Na2SrP4O12 in P4/nbm; r2SCAN shifted to the HSE06 gap; refractive index at 589 nm (across c): 1.58; refractive index at 589 nm (along c): 1.59
Co₃CrP₄O₁₆ in Pm; r2SCAN+U shifted to the HSE06 gap; refractive index at 589 nm (along b): 1.92; refractive index at 589 nm (at 29° from a): 2.11; refractive index at 589 nm (at 30° from c): 2.32
LiCSO3F3 in P21/c; r2SCAN+rVV10 shifted to the HSE06 gap; refractive index at 589 nm (at 6° from a): 1.46; refractive index at 589 nm (along b): 1.48; refractive index at 589 nm (nearly perpendicular to the ab plane): 1.49
Ir₂Rb₃H₉ in P6₃/mmc; r2SCAN shifted to the HSE06 gap; refractive index at 589 nm (across c): 1.77; refractive index at 589 nm (along c): 1.96